Computed values

When a neutral S vacancy (6-fold site) in Bi2S3 [P-1] (30-atom cell) is calculated with DFT-HSE06, the theoretical largest spacing between adjacent energy levels near the Fermi level is 0.241 eV and the theoretical highest occupied to lowest unoccupied eigenvalue gap is 0.135 eV. In experiments on undoped Bi2S3 (Pnma), the band gap is 1.3 eV (298 K).
We ran DFT-PBEsol on a neutral Te-on-Hg antisite in HgZn2Te3 [Cm] (30-atom cell) and found that its theoretical largest spacing between adjacent energy levels near the Fermi level is 0.466 eV and its theoretical highest occupied to lowest unoccupied eigenvalue gap is 0.466 eV.
We ran GW (G0W0@HSE06) on a neutral Te vacancy (next to 2 Cd and 2 Zn) in Cd3ZnSe2Te2 [Pm] (32-atom cell) and found that its theoretical largest spacing between adjacent energy levels near the Fermi level is 2.203 eV and its theoretical highest occupied to lowest unoccupied eigenvalue gap is 2.203 eV.
When ordered In0.875Ga0.125As [Cmm2] is calculated with DFT-HSE06, the theoretical largest spacing between adjacent energy levels near the Fermi level is 0.442 eV and the theoretical highest occupied to lowest unoccupied eigenvalue gap is 0.442 eV.